DFT results

According to DFT (PBEsol), an orthorhombic MoWTa(010) slab in Amm2 (slab thickness = 4.5 Å) has a workfunction of 4.65 eV.
At the DFT (PBE) level, a cubic Re2TaTi(110) slab in Fm-3m (slab thickness = 6.7 Å) shows a workfunction of 4.74 eV.
At the DFT (PBE) level, a (001)-oriented film of NiGe (~12 Å thick, outermost Ge replaced by Si) shows a workfunction of 4.32 eV.
At the DFT (PBEsol) level, a tetragonal Ru2TaTi(110) slab in P4/mmm (slab thickness = 8.7 Å) shows a workfunction of 4.66 eV.
At the DFT (PBEsol) level, the (100) surface of Hf3ZrTi2N6 in C2/m (9.4 Å film) shows a workfunction of 3.08 eV.
At the DFT (PBE) level, the (10-10) surface plane of yuanjiangite (SnAu) (slab thickness = 11.3 Å) shows a workfunction of 4.26 eV.
According to DFT (PBE), a cubic CoMnBe2(110) slab in Fm-3m (slab thickness = 5.6 Å) has a workfunction of 4.80 eV.
According to DFT-LDA, the point defect In_Ge (next to 3 Se) in a sheet of Ge3SSeTe (1-in-12 replacement) (remark: doubtful) has a workfunction of 5.92 eV.
According to DFT (PBEsol), the (001) surface of Th2S3-type Ti2O3 in Pnma (4.1 Å film) has a workfunction of 3.77 eV. In the lab, Ti2O3 (R-3c) shows a work function of 3.9 eV (single crystal, (10-12) face, UHV cleaved).
At the RPBE level, a CsCl-type RuSi(110) slab in Pm-3m (slab thickness = 12.4 Å) shows a workfunction of 4.78 eV.
At the revPBE level, a (001)-oriented film of WTa2Si6 (film thickness ca. 13 Å, {0001} surface in the underlying hexagonal setting, Nb substitution at the outermost Ta positions) shows a workfunction of 3.73 eV.
At the DFT (PBEsol) level, the (11-20) surface of B2NP in R3m (4.3 Å film) shows a workfunction of 5.54 eV.
According to MS2, the (10-10) surface of NbMo2 in P-3m1 (13.1 Å film) (remark: doubtful: the cells may differ in a second way, such as a distortion that only some of them made, so their differences needn't come from the stated change) has a workfunction of 4.31 eV.
At the DFT-LDA level, a hexagonal diamond Sn(0001) slab in P6_3/mmc (7.7-Å-thick slab passivated with hydrogen) shows a workfunction of 4.80 eV.
At the DFT (PBEsol) level, the (110) surface of MnFe2Ni3 in Pmmm (6.1 Å film) shows a workfunction of 4.91 eV.
According to DFT (PBE), the (100) surface of PtNiGeSi in P21 (14.6 Å film) has a workfunction of 4.66 eV.
According to DFT (PBE), a tetragonal WB(110) slab (slab thickness = 6.6 Å) has a workfunction of 4.51 eV.
At the PBE+D3(BJ) level, an orthorhombic Ag3Sb(100) slab in Pmmn (slab thickness = 12.0 Å) shows a workfunction of 4.42 eV.
At the vdW-DF-cx level, a B2 NiBe(110) slab (slab thickness = 9.1 Å) shows a workfunction of 5.23 eV.
According to rSCAN, a hcp Rh(0001) slab (slab thickness = 10.8 Å) has a workfunction of 5.30 eV. Measurements on Rh (phase not stated) find a work function of 4.8 eV (polycrystal, from Richardson plot, thermionic emission).
At the DFT (PBE) level, a two-dimensional structure of rhombohedral CdGeSe3 in R3m (2 ML) (remark: doubtful) shows a workfunction of 6.19 eV.
At the DFT (PBE) level, a monoclinic InSc5N6(100) slab in C2/m (slab thickness = 4.8 Å) shows a workfunction of 3.48 eV.
According to DFT-LDA, an orthorhombic ZnMnTe2(001) slab in Pnnm (slab thickness = 6.3 Å) has a workfunction of 4.82 eV.
At the DFT-LDA level, a sheet of TiS2 in P-3m1 (3 layers) shows a workfunction of 6.08 eV.
At the DFT (PBEsol) level, the (110) surface of rock-salt YN in Fm-3m (15.6 Å film) shows a workfunction of 2.77 eV.
According to DFT (PBE), the (100) surface of TaNbN2 in Imm2 (8.9 Å film) has a workfunction of 4.27 eV.
According to DFT-LDA, a (101)-oriented film of NiRu (parent-cubic {111} orientation, thickness of about 8 Å, with replacement of the outermost nickel by copper) has a workfunction of 5.37 eV.
According to DFT (PBEsol), the (100) surface of WMo3N2 in Imm2 (6.3 Å film) has a workfunction of 4.04 eV.
According to r2SCAN meta-GGA, a tetragonal Al2CuCo(110) slab in P4/mmm (slab thickness = 6.1 Å) (remark: doubtful) has a workfunction of 4.75 eV.
At the DFT (PBEsol) level, a two-dimensional structure of W3NbTe4Se4 shows a workfunction of 4.99 eV.
According to DFT (PBE), the (11-20) surface of layered LiCoO2 in R-3m (7.1 Å film) has a workfunction of 4.37 eV. When LiCoO2 (R-3m) is measured, the work function is 4.36 eV (p-type).
According to r2SCAN meta-GGA, an orthorhombic NiPdSi2(100) slab in Pmn2_1 (slab thickness = 3.4 Å) has a workfunction of 4.73 eV.